Q: What does LDA give for MgTiN2(11-20) [No. 166] (film thickness 7.5 Å) (remark: doubtful: it includes the strain energy of another functional's geometry)?
A: The surface energy γ is 2.86 J/m2.

Q: What does PET-OMat-S (machine-learned potential) give for Ba2Pt2Al(10-10) [No. 166] (film thickness 7.5 Å)?
A: The surface energy γ is 0.57 J/m2.

Task: estimate the HSE06 result for Lu2BiO2(101) [No. 139] (film thickness 10.9 Å) (remark: doubtful: it includes the strain energy of another functional's geometry).
Answer: surface energy γ 0.96 J/m2

Task: estimate the EAM (force field) result for Co3Al4(0001) [No. 166] (film thickness 6.4 Å).
Answer: surface energy γ 1.98 J/m2